Computed values

Task: estimate the DFT (PBEsol) result for ZrMoN2 (P-6m2) (+1.5% biaxial strain in the (0001) plane).
Answer: (0001) out-of-plane strain -0.795 %

Task: estimate the DFT (PBEsol) result for Y2InGaO6 (P-6m2) (at 2 GPa).
Answer: ΔV/V0 -1.184 %

Task: estimate the SCAN result for a sheet of CrBr3.
Answer: ionization energy 7.03 eV

Task: estimate the SevenNet-0 (machine-learned potential) result for B6AsSb5 (P3m1).
Answer: lowest zone-centre optic mode frequency (negative when imaginary) 42.92 1/cm

Q: What does HSE06 hybrid DFT give for VNbO5 (Cm) (shear strain of +6.75% between the [010] and [100] directions)?
A: The calculated bandgap is 3.11 eV.

Task: estimate the r2SCAN meta-GGA result for Cd5ZnTe6 (C2/m).
Answer: ΔHf -0.37 eV per atom

Task: estimate the WC result for RbFeF4 (P4/mmm) (remark: doubtful: it includes the strain energy of another functional's geometry).
Answer: ΔHf -2.38 eV per atom

Q: What does PBE+U give for VNa2O3F (Pnma)?
A: The largest atomic spin magnetic moment is 0.000 μB.